Calculated properties

Ti3SnO8 (P3m1)
functional: rigid-ion Morse (force field)
remark: doubtful: the cell and its end members may not have kept one structure
energy of mixing from TiO2 and SnO2 in the P63/mmc structure: 6.523 meV/atom